[r2SCAN on r2SCAN+rVV10 geometries] Ru(0001), with a quarter layer of O in hcp hollows (2×2), intact adsorbed SiH3Cl, coverage 0.99 per nm² (remark: at best metastable, as a reacted form is lower): work function with the adsorbate = 4.52 eV
[r2SCAN on r2SCAN+rVV10 geometries] bare NiSi(010), in the setting Pnma, whose b is the shortest axis, intact adsorbed CF2, coverage 0.89 per nm² (remark: the thin slab distorts; the surface is metastable, as it has a lower form; at best metastable, as a reacted form is lower; a bond of the surface opens): work function with the adsorbate = 5.13 eV
[r2SCAN on r2SCAN+rVV10 geometries] (111) surface of iridium with 25% of its fcc hollows occupied by oxygen in a 2×2 superstructure, reacted N2O (split into N2 (on Ir) and O (on Ir)), at a coverage of 0.98/nm² (remark: other products may be lower): work function with the adsorbate = 5.80 eV
[r2SCAN on r2SCAN+rVV10 geometries] Mo(110) (clean surface), intact adsorbed H2, at a coverage of 0.89/nm² (remark: at best metastable, as a reacted form is lower): work function with the adsorbate = 4.49 eV